First-principles data

Cl6K2NaSb [Fm-3m, no. 225] by PBEsol → volume 29 Å³/atom
TiAl3 [I4/mmm], on the lattice of VAl3 by r2SCAN (remark: without LO-TO splitting) → highest zone-center phonon 397 cm-1
HfGeSi2O8 [Imm2] by SevenNet-l3i5+D3(BJ) (machine-learned potential) → lowest optical phonon at the zone centre (negative if imaginary) -176.5 cm⁻¹
ordered MoTe1.75S0.25 [Cm, no. 8], under biaxial strain of -3% in the (001) plane by rev-vdW-DF2 → volume 23 Å³/atom